Compound  Space group  System  Theory  Remark  Result
barium calcium lanthanum oxide BaCaLa2O5  Immm  -  r2SCAN+D3(BJ)-ATM  -  conduction-band effective mass 0.80 m_0
HfCuSi2  P4/nmm  -2.4% biaxial strain in the (001) plane  LDA  -  density of states within about 0.2 eV of the Fermi energy 0.346 states/eV per atom
V7Pt  I4/mmm  -  HSE06  -  elastic stiffness constant C33 393.3 GPa; elastic stiffness constant C44 55.45 GPa; VRH Poisson's ratio 0.356; longitudinal sound speed in the polycrystalline material 6.154 km s⁻¹; transverse acoustic velocity v_T in polycrystalline form 2.913 km s⁻¹; θ_D from elastic constants 413.7 K
MgCuTeF  P4/nmm  -  HSE06  without LO-TO splitting  highest phonon wavenumber at q = 0 (without LO–TO splitting) 298 cm⁻¹
NaHgInBr6  P312  -  DD-PBE0  -  calculated E_gap 3.80 eV
Cd2YSbO6  R3  -  GW (G₀W₀@r2SCAN)  -  calculated E_gap 3.60 eV
beryllium mercury selenide BeHg4Se5  I-4  -  r2SCAN+D4  doubtful: it includes the strain energy of another functional's geometry  formation energy from the elements -0.36 eV/atom
LuZnPO  R-3m  -  PBEsol+D3(BJ)  doubtful: it includes the strain energy of another functional's geometry  formation energy from the elements -1.89 eV/atom